Computed values

Within hybrid DFT (HSE06), the (10-11) surface of SrAs2O6 (P63/mcm) (5.9 Å film) is found to have a calculated band gap of 5.05 eV. Within DFT (r2SCAN), Be substituting for Ga in rock-salt GaN (Fm-3m) (1 in 27) is found to have a calculated widest gap near the Fermi level of 1.366 eV and a calculated gap between filled and empty levels of 0.000 eV. Experiment gives undoped GaN (P63mc) a band gap of 3.5 eV (bulk). In5Co (I4/mcm, #140) was studied in rMS-RPBEl, where its density of states within about 0.4 eV of the Fermi level equals 0.465 states/eV per atom. The (001) facet of BiInAg (Immm, #71) (17.6 Å thin film) was studied in DFT (r2SCAN), where its surface energy equals 0.58 J/m². Within DFT (r2SCAN), a neutral Mg-on-Ru antisite defect (MgRu) in Ru2Y4Mg3 (P2/m, #10) (supercell size: 36 atoms) is found to have a density of states within about 0.4 eV of the Fermi level of 0.772 states/eV per atom. The (010) facet of HgGeSe (P21/m, #11) (9.9 Å thin film) was studied in DFT (PBEsol), where its electron affinity equals 4.27 eV. The (100) surface of Y2Sb (P4/nmm) (6.6 Å film) was studied in hybrid DFT (HSE06), where its work function equals 3.08 eV. Ni4CoFe5 (P4/m, #83) was studied in DFT (PBEsol), where its net moment equals 1.65 μB per atom.